* the gas-phase protolysis TiI4 + HCl → TiClI3 + HI: r2SCAN-D4//ωB97X-D3(BJ) (remark: the same calculation in ωB97M-V missed its lab check on transition metals' reaction enthalpies) H(products) − H(reactants) at 298 K -11.4 kJ mol⁻¹
* a 4-atom Sn cluster on Mo(110), lowest form found, unreacted with the surface: PBEsol (remark: the same calculation in r2SCAN+rVV10 missed its lab check) binding energy per atom relative to isolated adatoms (positive = bound) 0.14 eV, reaction energy for cluster(N) → cluster(N−1) + isolated adatom, all adsorbed 0.17 eV, binding energy relative to separate adsorbed clusters of 2 and 2 atoms (positive if bound) 0.12 eV
* amorphous Al₂O₃ film with TaN(001) top and bottom electrodes and 4.8 × 10¹⁴ cm⁻² of extra oxygen, Ta atom (bonded to 6 N at 2.18 to 2.34 Å and 2 Ta at 2.77 to 2.82 Å; 2.3 Å into the electrode from the electrode's outer plane) in a stack: PBEsol ΔSCF on r2SCAN geometries (remark: atoms' shifts narrowly missed their lab check; one small model of the interface; the stack has a lower, rebuilt form) ΔBE (Ta 4f, Fermi-referenced solid minus vacuum-referenced TaF₅ gas) -11.60 eV, EB(Ta 4f) − mean EB(Ta 4f, electrode interior) -0.32 eV, initial-state (IS) term of the Ta 4f core-level shift (CLS) with the mean line inside the electrode set to zero -0.35 eV, Ta 4f final-state shift (screening part only) relative to the electrode-interior mean 0.03 eV
* amorphous SiO₂ surface with an OH density of 4.1 nm⁻², bis(2,4-dimethylpentadienyl)ruthenium adsorbed on a full inhibitor layer of (dimethylamino)trimethylsilane (bound by SiMe3(NMe2) + H* → SiC3H9* + C2H7N; 2.8 per nm²), less one molecule per cell,, 1.45 nm² periodic slab model: rev-vdW-DF2//r2SCAN+rVV10 (remark: not checked against measurements; one patch of a glass that a learned potential made; the slab has a lower form) energy of molecular adsorption, with negative values meaning bound -0.68 eV
* [Ru(NH₃)₅(H₂O)]³⁺ in aqueous solution, spin-1/2 octahedral complex: B3LYP-D4/C-PCM with 12 explicit outer waters avg. d(Ru–NH3) 2.113 angstrom, mean Ru–O(water) bond distance 2.077 angstrom, number of hydrogen bonds donated to outer-sphere water molecules 12, number of hydrogen bonds donated to the solute by outer-shell water molecules 1
* In-Ga-Zn oxide (amorphous, 1:3:2 metal atomic ratio), O atom (bonded to 3 Ga; 3.34 Å from the defect) at an O vacancy (charge +2; the missing O was bonded to 1 In, 1 Ga and 1 Zn; nearest metals Zn at 2.4 Å, In at 2.9 Å, Ga at 3.2 Å, Ga at 3.3 Å and Ga at 3.4 Å): r2SCAN (remark: such values missed their lab check; a learned potential made the glass) ¹⁷O quadrupole coupling C_Q (eQV_zz/h) 5.57 MHz, EFG asymmetry parameter η 0.78
* amorphous Si3N4 with 4.3 NH2 and 4.3 NH per nm², reaction PH3 → PH2* + H* (with the H going to the surface's N, opening one of the surface's Si-N bonds), 1.16 nm² cell, gas at 10 Pa: transition-state theory on r2SCAN+rVV10 (remark: this method missed its lab check on sticking probabilities; an unconfirmed saddle; its edge-sharing tetrahedra may be unusually reactive; one patch of a glass that a learned potential made; the saddle may be that of another motion; the slab has a lower form; with estimated vibrations) activation energy for reaction out of the adsorbed state from the Arrhenius equation at 250 °C 1.03 eV, log10 of the prefactor of the reaction from the adsorbed state in s⁻¹ at 250 °C 10.9, log10 of the first-order rate constant for reaction of the adsorbed species, in s⁻¹, at 250 °C 1.1, log10(k_rev/s⁻¹) at 250 °C 5.6, log10 of the forward rate per site in s⁻¹ at 250 °C, ignoring the reverse reaction -7.1
* bare W(110) surface, reaction [C5H7O2]* + Mo(NtBu)2(NMe2)2 → NMe2* + [C5H7O2]Mo(NtBu)2(NMe2)* (Mo(NtBu)2(NMe2)2 = bis(tert-butylimido)bis(dimethylamido)molybdenum) at a full inhibitor layer of acetylacetone (enol) (bound by Hacac → C5H7O2* + ½ H2; 2.7 per nm²), 1.48 nm² periodic slab model: optB88-vdW//r2SCAN+rVV10 (remark: not checked against measurements; a higher saddle may lie on the way) transition-state level, with the zero of energy at the separated reactants 2.85 eV, activation energy from the adsorbed state 3.93 eV
* Mo(CO)₆/Mo₃Si(110) (Si-terminated): rev-vdW-DF2 (remark: this method missed its lab check) E_ads (negative if bound) -0.39 eV, ΔEf [Mo(s), CH₄(g), H₂O(g), H₂(g) reference] 11.04 eV
* the gas-phase reaction Al(CH3)F2 → Al(CH3)F + F: RPBE//PBE0-D3(BJ) (remark: not checked against measurements) 298 K enthalpy of reaction 624.4 kJ mol⁻¹
* N-decorated O vacancy near the interface of amorphous Al₂O₃ on amorphous InGa₃Zn₂O₈, 0.8 Å into the a-InGa₃Zn₂O₈ from interface 2: HSE06 (remark: one site in one model; a lower structure may be missing; includes a wider rearrangement of the stack; not checked against measurements) E_bind of N (isolated-atom reference, positive = stable against loss of the atom), same charge +2 with and without the atom 1.08 eV, energy released on binding a free N atom, with the Fermi level at the valence-band maximum of amorphous InGa₃Zn₂O₈ 4.07 eV
* dissociative electron ionisation of isolated NbO(NH₂)₂ (products: NbO(NH₂), NH₂⁺, 2 e⁻): B2GP-PLYP-D3(BJ)//ωB97X-D3(BJ) (remark: not checked against measurements) Eth (thermochemical, 0 K) 15.64 eV
* F-transfer step from adsorbed RhF₅ to the Rh(111) surface, RhF₅* → RhF₄* + F*: r2SCAN+rVV10//rev-vdW-DF2 (remark: this method puts whole depositions too far uphill; the slab's lower magnetic state isn't used) reaction energy for separately adsorbed reactants and products -0.82 eV
* tetragonal (P42/nmc) HfO2 with Si on 6.25% of the cation sites and uncompensated vacancies on 1.56% of the O sites, stress-free, one quasi-random Hf30Si2O63 cell: r2SCAN+rVV10 (remark: this method missed its lab check; the tetragonal cell is distorted, and is tetragonal only on average) mean static k value at fixed strain 40.3, minimum principal value of the static relative permittivity tensor at fixed strain 19.2, intermediate principal component of the static permittivity tensor (clamped) 40.8, highest principal static relative permittivity at constant strain 60.9
* Ru (elemental ruthenium) [P6₃/mmc], vacancy-mediated Ag diffusion, substitutional on the Ru site, paired with V_Ru: RPBE on r2SCAN geometries (remark: the same calculation in r2SCAN missed its lab check on differences between solutes) Q with thermal equilibrium vacancies 4.36 eV, diffusion activation energy at constant vacancy concentration 1.72 eV
* imidazole adsorbed on TiN(111), with a full layer of NH in the places of the next N, undissociated, 1.08 molecules/nm²: rev-vdW-DF2 (remark: not checked against measurements; an idealized termination) adsorption energy E_ads (negative = exothermic) -0.37 eV
* 4H-SiC [P63mc], N on C's site next to a vacancy of Si, 4H polytype, charge -1, spin 1, on the hexagonal site of C and the quasi-cubic site of Si, about Cs symmetry, nucleus: N with 3 Si at 1.76 to 1.77 Å, part of the defect, 3.46 Å from the atom with the most spin: DD-PBE0 on HSE06 geometries a_iso(¹⁴N) -0.78 MHz, axial part b of the ¹⁴N hyperfine interaction (A∥ = a_iso + 2b) -0.02 MHz, ¹⁴N quadrupole coupling constant e²qQ/h -2.63 MHz, Voronoi atomic spin population ρ 0.002 electrons
* a-InGaZnO₄ model prepared by cooling at 3 K/ps, O atom (neighbours Ga at 1.96 Å (which has 5 O), Zn at 2.04 Å (4 O), Zn at 2.10 Å (5 O), In at 2.17 Å (6 O); 2.57 Å from the defect) at interstitial H (charge 0; as H on metal; nearest metals Zn at 1.7 Å, Zn at 1.8 Å, Ga at 2.9 Å, Zn at 3.4 Å and Zn at 3.5 Å): r2SCAN (remark: a learned potential made the glass; this form is never the stable one in HSE06) isotropic ¹⁷O hyperfine constant a_iso -12.4 MHz, principal ¹⁷O hyperfine coupling constant of smallest magnitude -1.5 MHz, principal ¹⁷O HFCC (middle in magnitude) -1.7 MHz, ¹⁷O hyperfine tensor eigenvalue of greatest magnitude -34.1 MHz
* gas-phase reaction GeH2(NH3) → GeH2 + NH3: CCSD(T)//PBE0-D3(BJ) (remark: not checked against measurements) reaction enthalpy for bond cleavage at 298 K 88.4 kJ mol⁻¹
* rutile TiO2 with 1 Zr for Ti in 8 formula units, (110) film clamped to the lattice of SnO2, space group P1, the ideal rutile cell's axes a ≤ b: PBEsol (remark: the same calculation in r2SCAN+rVV10 missed its lab check; functionals give different space groups; for one orientation of the dopants; the cell is polar, so this may be a frozen ferroelectric's response; r2SCAN+rVV10 missed a lab check of how strain shifts anatase's soft mode; undoped rutile TiO2 comes out much too soft) soft TO mode frequency for E ∥ a 56 cm⁻¹, frequency of the b-polarised soft phonon 158 cm⁻¹, c-axis soft-mode frequency 56 cm⁻¹, fractional soft-mode contribution to ε_ion along a 0.20, relative contribution of the soft mode to the lattice dielectric constant along b 0.12, proportion of the ionic dielectric response along c arising from the soft phonon 0.12
* rutile-based superlattice of TiO₂ and ZrO₂ layered parallel to the (100) plane, Pc phase at zero stress, repeating sequence of 2 and 2 cation layers, referred to the undistorted rutile axes: PBEsol (remark: the same calculation in PBEsol on the r2SCAN+rVV10 structure missed its lab check) ε∞,aa 5.80, high-frequency dielectric constant along b 5.88, high-frequency relative permittivity parallel to the c axis 6.15
* reaction Ti(CH3CH(CH2)CH3)Br3* → Ti(CH3C(CH2)CH3)Br3* + H* on Al-terminated γ-TiAl(110): harmonic transition-state theory on rev-vdW-DF2 (remark: this method missed its lab check on barriers; further bonds break past the saddle) log10 of the forward rate coefficient in s⁻¹ at 200 °C 5.5, log10 of the forward rate coefficient in s⁻¹ at 300 °C 6.8, log10 of the forward rate coefficient in s⁻¹ at 400 °C 7.7, log10 of the reverse rate constant in s⁻¹ at 300 °C, per site at unit coverages 7.4
* a Si dangling bond (backed by two O and one Si) near the interface of SiO2 on Si(110), 1.4 Å into the amorphous SiO2 from interface 1, Fermi level at the VBM of Si, against H2 molecules: HSE06 (remark: one site in one model; not checked against measurements) E_form(q = +1) with respect to the H-passivated site 0.93 eV, E_form(q = 0) with respect to the H-passivated site 1.54 eV, E_form(q = -1) with respect to the H-passivated site 3.08 eV
* an isolated pair of neutral Ni and Rb atoms, lowest electronic state found, spin-unrestricted: scalar-relativistic r2SCAN number of unpaired electrons (nα − nβ) at r = 1.2 Å 1, number of unpaired electrons (nα − nβ) at r = 1.3 Å 1, number of unpaired electrons (nα − nβ) at r = 1.4 Å 1, number of unpaired electrons (nα − nβ) at r = 1.5 Å 1, number of unpaired electrons (nα − nβ) at r = 1.6 Å 1, number of unpaired electrons (nα − nβ) at r = 1.8 Å 1
* reaction SiN(C(CH3)(NCH(CH3)2))(CH(CH3)2)* → iPr-amd* + Si* on Co/Si-terminated CoSi(100), iPr-amd: N,N'-diisopropylacetamidinate: harmonic transition-state theory on RPBE//rev-vdW-DF2 (remark: no saddle, as the path falls straight to the products) log10 of the forward rate coefficient in s⁻¹ at 200 °C 6.9, log10 of the forward rate coefficient in s⁻¹ at 300 °C 7.8, log10 of the forward rate coefficient in s⁻¹ at 400 °C 8.4, log10 of the reverse rate constant in s⁻¹ at 300 °C, per site at unit coverages 4.7
* zinc-blende aluminum monophosphide [F4̄3m], B on the Al site (BAl), Δμi = 0 for all elements, relative to the elemental phases: r2SCAN with HSE06 band edges (remark: not checked against measurements) midgap formation energy 2.03 eV, equilibrium charge state for a mid-gap Fermi level 0.00 e
* amorphous Ga2O3, O atom (neighbours Ga at 1.85 Å (which has 4 O), Ga at 1.85 Å (4 O), Ga at 2.05 Å (4 O); 2.84 Å from the defect) at an O vacancy (charge +1; the missing O was bonded to 3 Ga; nearest metals Ga at 1.8 Å, Ga at 1.9 Å, Ga at 2.6 Å, Ga at 3.1 Å and Ga at 3.5 Å): HSE06 on r2SCAN geometries (remark: not checked against measurements; a learned potential made the glass; this form is never the stable one in HSE06) isotropic ¹⁷O hyperfine constant a_iso -91.0 MHz, principal ¹⁷O hyperfine coupling constant of smallest magnitude -81.0 MHz, principal ¹⁷O HFCC (middle in magnitude) -81.0 MHz, ¹⁷O hyperfine tensor eigenvalue of greatest magnitude -111 MHz
* gaseous MnH(CO)4, name: tetracarbonylhydridomanganese: ωB97M-V without VV10//ωB97X-D3(BJ) (remark: not checked against measurements) orientationally averaged static electronic polarizability 13.5 Å³
* amorphous In-Ga-Zn oxide (In:Ga:Zn = 2:2:1), O atom (bonded to 1 In and 2 Ga at 1.84 to 2.11 Å), defect-free, quenched sample 4: HSE06 on r2SCAN geometries (remark: such values missed their lab check; a learned potential made the glass) ¹⁷O quadrupole coupling C_Q (eQV_zz/h) 6.89 MHz
* alpha-aluminum(III) oxide, interstitial Ru (Ruᵢ), N↑ − N↓ equivalent to 1 μB at q = +1 and 2 μB at q = 0: DD-r2SCAN (remark: the spin is unsure; such values missed their lab check) vertical emission energy for radiative capture of an electron by the defect in charge state +1 1.18 eV, vertical photoionisation energy for electron release from charge state 0 4.59 eV, vertical emission energy for radiative hole capture at charge state 0 5.56 eV, vertical excitation energy from the VBM to the defect level, initial charge state +1 8.97 eV
* HfN (hafnium(III) nitride) [Fm3̄m], O randomly substituted for N, c = 5.8/100 per lattice site, or 12% relative to N sites only: PBEsol D_calc 14.1 g/cm³, volume change relative to the perfect crystal with the same number of lattice sites (uncertainty at least 0.5 percentage points) 0.1 %
* t-HfO₂:Ba (P42/nmc) with 3.12% Ba on the cation sublattice and 1.56% charge-compensating V_O on the O sublattice, Hf₃₁BaO₆₃ SQS supercell, one configuration, matched to the polar phase's (111) plane at 0% biaxial strain, own lowest-energy orientation: r2SCAN+rVV10 (remark: not checked against measurements; the tetragonal cell is distorted, and is tetragonal only on average) mean electronic dielectric constant 4.75